GGA-PBEsol run on O1 P1 Rh1 Y1 [P4/nmm], (100) slab, film 5.9 angstroms in thickness finished: electronic DOS in a window of about ±0.2 eV centered on the Fermi energy = 0.526 states/eV per atom
r²SCAN+SOC run on Co1 La2 Si1 [R3m] finished: electronic DOS in a window of about ±0.4 eV centered on the Fermi energy = 1.061 states/eV per atom
WC run on C6 K2 N6 Pt1 [P-31m] finished: theoretical max. energy gap near E_F = 5.753 eV, theoretical HOMO-LUMO energy gap ΔE_HL = 5.753 eV
SevenNet-l3i5 (machine-learned potential) run on P5 Sb1 [P21/m], (001) slab, film 10.8 angstroms in thickness finished: surface energy per unit area = 0.22 J m-2
HSE run on InGaAl2O6 [R-3], Ti substituting for In, 1 in 4 finished: theoretical max. energy gap near E_F = 2.806 eV, theoretical HOMO-LUMO energy gap ΔE_HL = 2.481 eV, net magnetic moment of the simulation cell (spin only) = 1 Bohr magnetons, maximum site-projected spin moment = 0.889 Bohr magnetons
HSEsol run on La3Al2Sn2 [Immm], (100) surface, 11.0 Å film (remark: doubtful: it includes the strain energy of another functional's geometry) finished: surface energy per unit area = 1.16 J m-2
HSEsol run on B2 C8 Cu1 N8 [C2/m], ultrathin sheet, 2-layer-thick film finished: ionization potential = 10.79 eV
optB88-vdW run on Hf1 Se3 Te1 Zr1 [P-3m1] finished: electronic DOS in a window of about ±0.4 eV centered on the Fermi energy = 0.227 states/eV per atom
HSE run on wolframite-type InTaO4, substitutional mercury impurity at the indium site (Hg_In), 1 of 8 replaced finished: substitutional energy = 5.60 eV
DD-PBE0 run on 6H-BaTiO3, substitutional scandium impurity at the titanium site (Sc_Ti) (site 1 of 2), 1 of 6 replaced finished: net magnetic moment of the simulation cell (spin only) = 1 Bohr magnetons, maximum site-projected spin moment = 0.121 Bohr magnetons
sX-LDA run on stannite Cu2ZnSnS4, substitutional beryllium impurity at the tin site (Be_Sn), 1 of 4 replaced finished: theoretical max. energy gap near E_F = 0.891 eV, theoretical HOMO-LUMO energy gap ΔE_HL = 0.000 eV, maximum site-projected spin moment = 0.152 Bohr magnetons
r²SCAN+D3(BJ) run on Ba2 Bi2 Se5 [P-3m1], substitutional arsenic impurity at the selenium site (As_Se) (next to 3 Bi), 1 of 20 replaced finished: a = 4.385 angstrom, c lattice constant = 17.18 angstrom, average distance from the dopant site to its 3 nearest neighbors = 2.888 angstrom, change in average atomic volume = -0.228 %
LDA+U run on B1 NdN finished: theoretical bandgap energy = 0.00 eV
r²SCAN-L run on Hf5 Nb1 Ru6 [Immm], neutral hafnium vacancy (V_Hf) (site 2 of 3), 24 atoms/cell finished: electronic DOS in a window of about ±0.4 eV centered on the Fermi energy = 0.295 states/eV per atom
HSE run on Ca1 Pt2 Y1 [P4/mmm], (110) slab, film 4.9 angstroms in thickness finished: workfunction = 2.86 eV
r²SCAN run on ScAlO3 perovskite, substitutional lutetium impurity at the scandium site (Lu_Sc), 1 of 8 replaced finished: theoretical max. energy gap near E_F = 5.146 eV, theoretical HOMO-LUMO energy gap ΔE_HL = 5.146 eV
HSE run on Pt2ZnGe2 [P-3m1] (remark: doubtful: it includes the strain energy of another functional's geometry) finished: enthalpy of formation = -0.44 eV per atom
r²SCAN+rVV10 run on As1 Ir1 Zr1 [Imm2], (100) slab, film 6.2 angstroms in thickness finished: workfunction = 4.27 eV
EAM (force field) run on Mo1 Ni2 Pt1 [I-4m2], (100) slab, film 7.3 angstroms in thickness finished: surface energy per unit area = 2.14 J m-2
optB86b-vdW run on C3 Ge4 Si3 [Cm], neutral silicon vacancy (V_Si) (next to 4 Ge), 30-atom supercell, referenced to the pure elements (remark: doubtful: it includes the strain energy of another functional's geometry) finished: defect formation energy = -1.02 eV
r²SCAN run on Rh3 Ti1, thin film exposing the (111) face, thickness ≈ 13 Å, Zn substituted for the outermost Rh finished: workfunction = 4.74 eV
HISS run on Ir1 Si2 Ti2 [P4/mbm] finished: electronic DOS in a window of about ±0.2 eV centered on the Fermi energy = 0.311 states/eV per atom
r²SCAN+rVV10 run on zircon LuVO4, substitutional iron impurity at the vanadium site (Fe_V), 1 of 6 replaced finished: substitutional energy = 6.01 eV
GAM run on Y6AsSe5 [C2/m], (010) surface, 12.1 Å film finished: electronic DOS in a window of about ±0.2 eV centered on the Fermi energy = 0.519 states/eV per atom
r²SCAN run on Ge3 O8 V1 [Immm] finished: avg. distance from V to its 6 NNs = 1.918 angstrom
DSH run on As1 La2 O8 V1 [I-4m2] finished: strong optical absorption onset E_onset at 10 μm⁻¹ = 7.078 eV, spectral reflectance at 589 nm = 8.234 %, refractive index at 589 nm = 1.805, 589 nm extinction coefficient = 0.000, refractive index at 193 nm = 2.138, 193 nm extinction coefficient = 0.000
r²SCAN run on Al4 Co1 Gd2 Ge2 [I4/mmm], (100) slab, film 4.1 angstroms in thickness finished: magnetic moment = 1.85 Bohr magnetons per atom
HISS run on As3 Ga1 La2 Rh4 [C222] finished: electronic DOS in a window of about ±0.4 eV centered on the Fermi energy = 0.385 states/eV per atom
r²SCAN+D3(BJ)-ATM run on Ti3Mo13 [Amm2], V substituting for Mo (site 6 of 7), 1 in 26 finished: substitutional energy = 0.01 eV
HSE run on Ti2NbMo3 [C2], Hf substituting for Mo (next to 6 Mo, 4 Nb and 4 Ti), 1 in 12 finished: substitutional energy = 0.90 eV
GGA-PBEsol run on Mg3Zn4O7 [C2], neutral Mg vacancy (site 2 of 2), 28-atom cell finished: net magnetic moment of the simulation cell (spin only) = 2 Bohr magnetons, maximum site-projected spin moment = 0.311 Bohr magnetons
HISS run on Cr2 W1 [P63/mmc], (10-10) slab, film 12.4 angstroms in thickness finished: workfunction = 4.59 eV